Computed values

We ran r²SCAN on the aluminum–yttrium anti-site defect pair in cubic Al₂₀V₂Y (#227) (charge: 0) and found that its total energy change on exchanging the positions of two nearby atoms is 1.00 eV.

When a Te vacancy in monoclinic BiO₄Te (#5) (on the 4c site with fractional coordinates (0.23, 0.63, 0.64)) is calculated with r²SCAN with HSE06 band edges (remark: further charges may be stable), the ε(+/-) − E_v is 1.27 eV, the E_c − ε(+/-) is 2.47 eV, the ε(-/2-) − E_v is 1.98 eV and the E_c − ε(-/2-) is 1.76 eV.

When a Mg-on-In substitution in tetragonal AgIn₃P₂Te₂ (#115) (1d position, fractional coordinates 0, 0, 0.5, optimal growth conditions for forming this defect) is calculated with r²SCAN+rVV10 with HSE06 band edges, the formation energy E_f of the defect with charge 0 for a Fermi level at the top of the valence band is 0.82 eV and the formation energy E_f of the defect with charge -1 for a Fermi level at the top of the valence band is 0.87 eV.

When a neutral In vacancy in In3AlAs4 (P-43m) (In-rich) is calculated with r²SCAN+rVV10, the unrelaxed defect formation energy is 4.30 eV.

When the (107) surface of Ni2Pd5 (I4/mmm) (ending in NiPd2 over Pd) is calculated with r²SCAN, the surface energy σ is 1.63 J m-2.

When an O vacancy in aragonite-type BaCO₃ (crystallographic site 8d, x/a = 0.08, y/b = 0.04, z/c = 0.82) is calculated with r²SCAN with HSE06 band edges, the 0–0 transition energy for electron capture starting from charge state +1 is 3.75 eV, the Franck–Condon relaxation energy on electron trapping by the +1 charge state is 1.62 eV, the average vibrational quantum for electron capture by a centre of charge +1 is 103 meV, the classical barrier height E_b for radiationless electron capture at defect charge +1 is 0.70 eV, the PL peak position for radiative electron capture by the +1 charge state is 2.13 eV and the emission FWHM at 300 K for electron capture in charge state +1 is 0.98 eV.

When a P-on-N substitution in h-BN (#194) is calculated with HSE06, the zero-phonon transition energy for hole capture by the q = -1 defect is 4.90 eV, the d_FC (hole capture, initial charge state -1) is 0.64 eV, the mean phonon energy E_ph for capture of a hole by the -1 charge state is 84 meV, the lower-bound Huang-Rhys factor for capture of a hole by the defect with charge -1 is 7.6, the crossing-point barrier for nonradiative multiphonon hole capture by the center in charge state -1 is 7.05 eV and the luminescence band maximum for radiative capture of a hole by the defect with charge -1 is 4.26 eV.

When a (011)-oriented orthorhombic MnRu₄Ta₃ surface (#47) (half a layer of MnRu termination above TaRu) is calculated with r²SCAN, the average surface energy is 2.73 J m-2 and the mean tensile surface stress averaged over in-plane directions is 2.7 N/m.

When the (110) surface of Fe3Co (P4/mmm) (ending in half a plane of FeCo over 2 Fe) is calculated with r²SCAN, the change in distance of the outermost Fe atoms from the slab midplane on relaxation is -0.02 angstrom and the change in distance of the outermost Co atoms from the slab midplane on relaxation is -0.10 angstrom.

When a Na vacancy in NASICON NaO₁₂P₃Sn₂ (#167) is calculated with r²SCAN with HSE06 band edges, the ε(0/-) − E_v is 0.20 eV and the E_c − ε(0/-) is 5.16 eV.

When cubic HoS (#225) is calculated with r²SCAN, the Ho–S nearest-neighbor distance is 2.74 angstrom.

We ran r²SCAN+rVV10 with HSE06 band edges on a N-on-S substitution in tetragonal ordered MgTe₀.₂₅Se₀.₅S₀.₂₅ (#115) (remark: further charges may be stable) and found that its ε(0/-) − E_v is 0.62 eV and its E_c − ε(0/-) is 2.25 eV.

When a (110)-oriented triclinic S₈V₇ surface (#2) (V termination above 2 S, V, VS₂ and 2 V) is calculated with r²SCAN, the electron work function is 3.63 eV.

We ran r²SCAN with HSE06 band edges on a Nd-on-Y substitution in triclinic Ag₂GaS₄Y (#1) (on the 1a site, fractional coordinates 0.86, 0.08, 0.44) (remark: 4f levels left out) and found that its ε(+/0) − E_v is 0.12 eV and its E_c − ε(+/0) is 1.64 eV.

When a dilute B-on-Si substitution in hexagonal Sc₅Si₃ (#193) is calculated with r²SCAN, the E_sol at the solubility limit is 0.93 eV and the solute relaxation volume is -9.4 Å³ per solute atom.

We ran r²SCAN on a (100)-oriented cubic In₄Ir₄Sr₃ surface (#217) (3 Sr termination above 2 Ir) and found that its electron work function is 2.55 eV.